{"compound": "triclinic C13H6CrO5", "space_group": "P-1", "method": "r2SCAN+rVV10", "effective mass of electrons [m_0]": 5.60}
{"compound": "monoclinic TeSe2", "space_group": "C2", "method": "r2SCAN+rVV10", "effective mass of electrons [m_0]": 0.16}
{"compound": "monoclinic Zn(BF4)2", "space_group": "C2/m", "method": "r2SCAN+rVV10", "effective mass of electrons [m_0]": 0.82}
{"compound": "hexagonal titanium sulfide (TiS2)", "space_group": "P63mc", "method": "r2SCAN+rVV10", "effective mass of electrons [m_0]": 0.83, "experiment": "TiS2 (C6 (CdI2 type), P-3m1): electron mass = 1.5 m_e (9e+20 carriers per cm³, 298 K, n-type, slightly Ti-rich)"}
{"compound": "K3Y2ScSe6", "space_group": "C2/m", "method": "r2SCAN+rVV10", "effective mass of electrons [m_0]": 0.65}
{"compound": "monoclinic potassium chromium fluoride (K2CrF5)", "space_group": "C2/c", "method": "r2SCAN+U", "effective mass of electrons [m_0]": 3.00}
{"compound": "monoclinic radium niobium fluoride (RaNbF6)", "space_group": "C2/m", "method": "r2SCAN meta-GGA", "effective mass of electrons [m_0]": 11.00}
{"compound": "orthorhombic GaTa4Te6Se2", "space_group": "Imm2", "method": "r2SCAN+rVV10", "effective mass of electrons [m_0]": 0.99}
{"compound": "monoclinic CuFe(PO4)2", "space_group": "P21/m", "method": "r2SCAN+U", "effective mass of electrons [m_0]": 1.10}
{"compound": "orthorhombic GeB2S4", "space_group": "Cccm", "method": "r2SCAN meta-GGA", "effective mass of electrons [m_0]": 0.89}
{"compound": "tetragonal thulium vanadium oxide (TmVO4)", "space_group": "I41/a", "method": "r2SCAN meta-GGA", "effective mass of electrons [m_0]": 2.80}
{"compound": "tetragonal hafnium nickel antimonide (Hf3Ni4Sb4)", "space_group": "I-42m", "method": "r2SCAN meta-GGA", "effective mass of electrons [m_0]": 0.78}
{"compound": "Bi2Al4O9", "space_group": "Pbam", "method": "r2SCAN meta-GGA", "effective mass of electrons [m_0]": 0.60}
{"compound": "C13H9NO2", "space_group": "P21", "method": "r2SCAN+rVV10", "effective mass of electrons [m_0]": 8.40}
{"compound": "monoclinic lithium rhodium hafnium oxide (Li4RhHfO6)", "space_group": "C2", "method": "r2SCAN meta-GGA", "effective mass of electrons [m_0]": 8.30}
{"compound": "Cs2VTe2S", "space_group": "C2/m", "method": "r2SCAN+rVV10", "effective mass of electrons [m_0]": 2.10}
{"compound": "monoclinic bismuth palladium fluoride (Bi2PdF8)", "space_group": "C2/m", "method": "r2SCAN+rVV10", "effective mass of electrons [m_0]": 7.60}
{"compound": "monoclinic CaTi3O(PO4)3", "space_group": "P21/m", "method": "r2SCAN+U", "effective mass of electrons [m_0]": 4.40}
{"compound": "cubic lithium gadolinium rhodium antimonide (LiGdRhSb)", "space_group": "F-43m", "method": "r2SCAN meta-GGA", "effective mass of electrons [m_0]": 0.42}
{"compound": "RbCdRhF6", "space_group": "Imma", "method": "r2SCAN meta-GGA", "effective mass of electrons [m_0]": 2.00}
{"compound": "monoclinic CaSe2O5", "space_group": "C2/c", "method": "r2SCAN meta-GGA", "effective mass of electrons [m_0]": 3.10}
{"compound": "monoclinic silver copper fluoride (Ag3CuF6)", "space_group": "P21/c", "method": "r2SCAN meta-GGA", "effective mass of electrons [m_0]": 5.70}
{"compound": "orthorhombic rubidium lithium arsenide (RbLi2As)", "space_group": "Pmmn", "method": "r2SCAN+rVV10", "effective mass of electrons [m_0]": 0.27}
{"compound": "monoclinic sodium cerium holmium sulfide (Na3CeHo2S6)", "space_group": "C2/m", "method": "r2SCAN meta-GGA", "effective mass of electrons [m_0]": 0.80}